Calculations on a neutral As vacancy (next to 6 Nb) in ordered Ta0.125Nb0.875As0.375P0.625 (space group C2) (32-atom cell) with r2SCAN yield a mean radial displacement of the defect's first coordination shell (positive outward) of -0.006 Å and a displacement d_max of the most displaced host atom of 0.049 Å.
Calculations on a neutral S vacancy (site 4 of 4) in Sn5S4Se6 (space group P3m1) (45-atom cell) with HSE06+D3 yield a mean radial displacement of the defect's first coordination shell (positive outward) of 0.093 Å and a displacement d_max of the most displaced host atom of 0.610 Å.
Calculations on a neutral Sn vacancy in ordered Sn0.25Ge0.75 (space group Cmcm) (32-atom cell) with r2SCAN yield a mean radial displacement of the defect's first coordination shell (positive outward) of -0.134 Å and a displacement d_max of the most displaced host atom of 0.506 Å.
With r2SCAN, we obtain for a neutral Ge vacancy in Pd4Ga3Ge (space group R3) (32-atom cell) a mean radial displacement of the defect's first coordination shell (positive outward) of -0.040 Å and a displacement d_max of the most displaced host atom of 0.147 Å.
Calculations on a neutral Zn vacancy (site 2 of 5) in RhZn15 (space group P312) (48-atom cell) with r2SCAN yield a mean radial displacement of the defect's first coordination shell (positive outward) of -0.058 Å and a displacement d_max of the most displaced host atom of 0.088 Å.
Calculations on a neutral O vacancy (site 5 of 8) in ordered Sn0.75Ge0.25O2 (space group Cm) (36-atom cell) with HSE06 yield a mean radial displacement of the defect's first coordination shell (positive outward) of -0.020 Å and a displacement d_max of the most displaced host atom of 0.173 Å.
Calculations on a neutral Rh vacancy in Hf2TiRh2NiAl3 (space group Amm2) (27-atom cell) with r2SCAN yield a mean radial displacement of the defect's first coordination shell (positive outward) of -0.009 Å and a displacement d_max of the most displaced host atom of 0.142 Å.
Calculations on a neutral Cu antisite on the Au site in Pd5Au2Cu (space group I4/mmm) (32-atom cell) with r2SCAN yield a mean radial displacement of the defect's first coordination shell (positive outward) of -0.048 Å and a displacement d_max of the most displaced host atom of 0.052 Å.
Calculations on a neutral Al-on-As antisite (site 2 of 2) in Al4PAs3 (space group I-42m) (64-atom cell) with r2SCAN yield a mean radial displacement of the defect's first coordination shell (positive outward) of 0.109 Å and a displacement d_max of the most displaced host atom of 0.125 Å.
With r2SCAN, we obtain for a neutral Ga antisite on the Te site in Ga2STe2 (space group Imm2) (35-atom cell) a mean radial displacement of the defect's first coordination shell (positive outward) of -0.022 Å and a displacement d_max of the most displaced host atom of 0.195 Å.
With r2SCAN, we obtain for a neutral Hf vacancy in HfTiMoNi (space group F-43m) (32-atom cell) a mean radial displacement of the defect's first coordination shell (positive outward) of -0.081 Å and a displacement d_max of the most displaced host atom of 0.189 Å.
With r2SCAN, we obtain for a neutral Hf vacancy (6-fold site) in Hf4C3Ge (space group P63/mmc) (48-atom cell) a mean radial displacement of the defect's first coordination shell (positive outward) of 0.141 Å and a displacement d_max of the most displaced host atom of 0.147 Å.
Calculations on a neutral La vacancy (site 1 of 7) in La13Zn2 (space group P-1) (30-atom cell) with r2SCAN yield a mean radial displacement of the defect's first coordination shell (positive outward) of -0.043 Å and a displacement d_max of the most displaced host atom of 0.495 Å.
With r2SCAN, we obtain for a neutral Rh vacancy in RhCo2Al4 (space group R-3m) (28-atom cell) a mean radial displacement of the defect's first coordination shell (positive outward) of -0.022 Å and a displacement d_max of the most displaced host atom of 0.070 Å.
Calculations on a neutral V-on-Ti antisite in TiV2Ru (space group F-43m) (32-atom cell) with r2SCAN yield a mean radial displacement of the defect's first coordination shell (positive outward) of -0.033 Å and a displacement d_max of the most displaced host atom of 0.046 Å.
Calculations on a neutral Y antisite on the Ga site (8-fold site) in ordered YPt2In0.5Ga1.5 (space group P-4m2) (30-atom cell) with r2SCAN yield a mean radial displacement of the defect's first coordination shell (positive outward) of 0.094 Å and a displacement d_max of the most displaced host atom of 0.165 Å.